Computed values

Crystal, System, Functional, Remark, "In 1s binding energy shift without final-state effects, relative to the In average in the defect-free film [eV]", "Initial-state contribution to the In 1s binding energy shift, referenced to the same atom with no defect present [eV]"
a-InGaZnO4, "In atom (bonded to 5 O and 1 H; to 5 O without the defect; 1.87 Å from the defect) at an O vacancy holding one H (charge -1; as H on metal; the missing O was bonded to 3 In; nearest metals In at 1.9 Å, In at 2.0 Å, In at 2.2 Å, Zn at 3.0 Å and In at 3.1 Å)", r²SCAN, "not checked against measurements; a learned potential made the glass; it may ionize in a larger cell; metals trap two of the electrons, and in HSE06 such forms are almost never as stable as charge +1; without the cell's charged background, about 0.2 eV higher per unit of positive charge; with the core hole its sign may differ", 0.67, 0.41